Simulation summary

formula & system & method & remark & result \\
\hline
Ge(100)-(2×1) slab with one OH at the same end of every dimer in a row and one H at the opposite end & In atom (in C2H6In; bonded to 2 C, and to 2 O of the surface) of reacted InMe3 (split into C2H6In (on O) and CH3 (on Ge)), surface coverage 0.78 nm⁻² & PBEsol ΔSCF on r2SCAN+rVV10 geometries & not checked against measurements; other products may be lower & In 3d5/2 BE shift (ref. In with 3 C neighbors in InMe3 gas) -1.04 eV \\
GaAs(110) with one OH on each surface Ga atom and one H on each surface As atom & In atom (in C2H6In; bonded to 2 C, and to 2 O of the surface) of the adsorbed product of the step O-H* + InMe3 → O-InMe2* + CH4, surface coverage 0.74 nm⁻² & r2SCAN ΔSCF on r2SCAN+rVV10 geometries & not checked against measurements; the surface is metastable, as it has a lower form; the product may have lower forms & In 3d5/2 BE shift (ref. In with 3 C neighbors in InMe3 gas) -1.65 eV; initial-state In 3d5/2 CLS referenced to In bonded to 3 C in InMe3 vapor -0.24 eV; ΔE_FS, final-state In 3d5/2 shift relative to In with 3 C neighbours in free In(CH3)3 -1.41 eV \\
bare (110) face of InAs & surface In atom (bonded to 3 As, and to N of the adsorbate; level with the adsorbate-free surface's top heavy atom) beside the adsorbed product of the step SiH3(NiPr2) → SiH3* + NiPr2*, surface coverage 0.64 nm⁻² & HSE06 ΔSCF on r2SCAN+rVV10 geometries & its lab check passed, but had no case like this; the product may have lower forms & XPS chemical shift of In 3d5/2 from the substrate component -0.23 eV \\